Computed values

GGA-PBEsol gives NaSbTe2 (R3m) a θD from elastic constants of 171.8 K.

r²SCAN gives Ga2SbP (Pmc21) (on the lattice of Ga2AsP) a θD from elastic constants of 340.6 K.

HSE gives W3Nb3Pt2 (Pmm2) a θD from elastic constants of 345.9 K.

MACE-MPA-0 (machine-learned potential) predicts that Ga2In3N2As3 (Cm) has a θD from elastic constants of 261.0 K.

HSE gives SnCuPd2 (P4/mmm) a θD from elastic constants of 279.5 K.

HSEsol+SOC predicts that TlAlAu2Ti2 (P-4m2) has a θD from elastic constants of 285.6 K.

N12 predicts that TlKBr2 (R-3m) has a θD from elastic constants of 126.4 K.

r²SCAN gives MoMgN2 (R-3m) a θD from elastic constants of 763.3 K.

r²SCAN predicts that Mo3C2 (Cmcm) (on the lattice of Fe3C2) has a θD from elastic constants of 809.2 K.

GGA-PBEsol predicts that PdRaCl6 (R-3m) has a θD from elastic constants of 176.1 K.

PET-OMat-S (machine-learned potential) predicts that Mn2CaO3 (Immm) has a θD from elastic constants of 550.7 K.

GGA-PBEsol gives CuRh2Hf (P4/mmm) a θD from elastic constants of 372.0 K.